Computed values

crystal & case & theory & remark & mean bond length in cation layer 7 (counted from the polarization's positive face) [Å] & mean bond length in cation layer 8 (counted from the polarization's positive face) [Å] \\
\hline
a free-standing (011) film of 8 cation layers cut from polar orthorhombic (Pca21) Hf0.5Zr0.5O2 & polar axis c, Hf and Zr in alternate planes, with 2 × (F⁻ added on the positive face and O replaced by F on the negative face) per 37 Å² cell & r²SCAN+rVV10 & not checked against measurements; it may have no barrier to the lower form; only metastable & 2.129 & 2.043 \\